Simulation summary

NaTi₂O₄ (#227), neutral interstitial N atom, periodic cell with 28 atoms by DFT-r2SCAN → largest displacement of a host atom 1.131 Å
La2Pt3NiGa4 (P-4m2), neutral Ga interstitial, 30-atom cell by DFT-r2SCAN → largest displacement of a host atom 1.612 Å
HfIr6Ga5 (Immm), neutral H interstitial, 24-atom cell by DFT-r2SCAN → largest displacement of a host atom 0.113 Å
Ag₂IrF₆ (#162), neutral interstitial O atom, periodic cell with 27 atoms by DFT-r2SCAN → largest displacement of a host atom 2.304 Å
Mg₅Ag₆Al (#12), neutral Al-on-Ag antisite (next to 6 Ag, 1 Al and 7 Mg), periodic cell with 24 atoms by DFT-r2SCAN → largest displacement of a host atom 0.075 Å
Sn3Ge13 (Cm), neutral Sn vacancy (site 3 of 3), 48-atom cell by DFT-r2SCAN → largest displacement of a host atom 2.291 Å
Ti₄CrCN₄ (#166), neutral interstitial H atom, periodic cell with 40 atoms by DFT-r2SCAN → largest displacement of a host atom 0.124 Å
Y₄GeBiSe₂ (#10), neutral interstitial C atom, periodic cell with 32 atoms by DFT-r2SCAN → largest displacement of a host atom 0.328 Å
Ta₂PdC (#166), neutral interstitial N atom, periodic cell with 28 atoms by DFT-r2SCAN → largest displacement of a host atom 0.213 Å
hcp barium, neutral interstitial Ne atom, periodic cell with 36 atoms by DFT-r2SCAN → largest displacement of a host atom 0.177 Å
BaMg₈Al₄ (#139), neutral Ba interstitial, periodic cell with 52 atoms by DFT-r2SCAN → largest displacement of a host atom 3.448 Å
SrLaSi3 (Cmcm), neutral Si interstitial, 30-atom cell by DFT-r2SCAN → largest displacement of a host atom 0.383 Å
Ta₂V₂CN₃ (#156), neutral interstitial H atom, periodic cell with 32 atoms by DFT-r2SCAN → largest displacement of a host atom 0.143 Å
MnPt5P (P4/mmm), neutral N interstitial, 28-atom cell by DFT-r2SCAN → largest displacement of a host atom 0.130 Å
Pt₇Ni (#225), neutral interstitial B atom, periodic cell with 32 atoms by DFT-PBEsol → largest displacement of a host atom 0.131 Å
Pb₂SSe (#47), neutral S interstitial, periodic cell with 24 atoms by DFT-r2SCAN → largest displacement of a host atom 0.973 Å